[r²SCAN] amorphous phase of In-Ga-Zn-O with 1:2:1 cation stoichiometry, O atom (bonded to 1 In, 1 Ga and 2 Zn; 2.36 Å from the defect) at an O vacancy holding one H (charge -1; as H on metal; the missing O was bonded to 1 In, 1 Ga and 1 Zn; nearest metals Ga at 1.6 Å, Zn at 1.7 Å, In at 2.5 Å, Zn at 3.2 Å and Ga at 3.2 Å) (remark: such values missed their lab check; a learned potential made the glass; metals trap two of the electrons, and in HSE06 such forms are almost never as stable as charge +1; the sign means little, as η is near 1): C_Q(¹⁷O) = -1.81 MHz, η (EFG) = 0.91
[r²SCAN] Mo at the Σ7 (321)[-111] symmetric tilt grain boundary in fcc Ir, substituting for Ir 3.5 Å from the boundary plane, one solute atom per 0.83 nm² (remark: this method missed its lab check): segregation energy relative to a substitutional site in bulk Ir (negative = favorable segregation) = 0.12 eV
[PBE0-D3(BJ) on r2SCAN+rVV10 geometries] amorphous organosilicate dielectric (SiCOH) averaging 0.33 methyl groups per silicon atom (simulated as Si₃₀C₁₀O₅₅H₃₀), reaction Si-CH3 + CH3OH → Si-OCH3 + CH4 of one molecule with one Si-CH3 bond, at one 1.83 Å bond picked as typical, with the attacked Si bonded to O at 1.61, O at 1.62, O at 1.64 and C at 1.83 Å, and the leaving C to 3 H and 1 Si at angles of 110°, 111° and 112° to the bond (remark: the glass is a bond-switching model): theoretical supercell bandgap at the Γ point prior to insertion of the molecule = 8.00 eV, theoretical band gap E_g of the simulation cell (Γ point, pre-reactive complex) = 7.14 eV, theoretical HOMO–LUMO gap of the transition-state cell at Γ = 7.07 eV, theoretical E_g(Γ) of the product cell = 7.84 eV
[HISS] A-type lanthanum(III) oxide, Ti_{La}, net spin 0 μB at charge -1 and 1 μB at charge -2 (remark: the spin is unsure; a lower electronic state was found; such values missed their lab check): E_rel (q = -1, from the q = -2 geometry) = 1.08 eV, electron–phonon coupling strength (Huang–Rhys factor) in charge state -1, from the geometry of charge state -2 = 29, effective vibrational quantum ħΩ at charge -1 along the generalized coordinate Q between charge states -1 and -2 = 31 meV, E_rel (q = -2, from the q = -1 geometry) = 1.01 eV, electron–phonon coupling strength (Huang–Rhys factor) in charge state -2, from the geometry of charge state -1 = 31, effective vibrational quantum ħΩ at charge -2 along the generalized coordinate Q between charge states -1 and -2 = 27 meV
[optB88-vdW//rev-vdW-DF2] reaction 5 Mo((CH3)3CN)2(N(CH3)2)2(g) + 3 SiH3CH3(g) → Mo5Si3(s) + 10 CH3C(CH2)CH3(g) + 3 CH3NCH2(g) + 17 HCN(g) + 28 H2(g) (remark: this method missed its lab check, putting depositions too far uphill): reaction energy (electronic) = 40.13 eV, reaction free energy at 200 °C with each gas at 1 bar = -0.51 eV, reaction free energy at 300 °C with each gas at 1 bar = -7.51 eV, reaction free energy at 400 °C with each gas at 1 bar = -14.55 eV
[r2SCAN+rVV10] P_Cl substitutional defect in freestanding single-layer β-ZrNCl (remark: such values missed their lab check): (2+/+) CTL above the VBM = -0.06 eV, (2+/+) CTL below the CBM = 2.25 eV, ε(+2/+1) vs. vacuum = -7.00 eV, (+/0) CTL above the VBM = 1.09 eV, (+/0) CTL below the CBM = 1.10 eV, ε(+1/0) vs. vacuum = -5.86 eV
[RPBE on r2SCAN geometries] molybdenum monocarbide in P-6m2, No. 187, Wᵢ (remark: not checked against measurements; it pushes an atom of Mo off its site): dissolution energy of W, referenced to bulk W = 8.68 eV
[PBEsol on rescaled r2SCAN geometries] TiSi2 in Cmcm, interstitial P, most stable site, P taken from PH3 with release of H2 (remark: not checked against measurements; the lowest interstitial has a host atom off its site, which may take a high barrier to reach; in the undisturbed crystal it would dissolve less, bind to vacancies more strongly and perhaps move faster): solution energy without ZPE correction = 4.28 eV, impurity solution energy after r2SCAN zero-point correction = 4.09 eV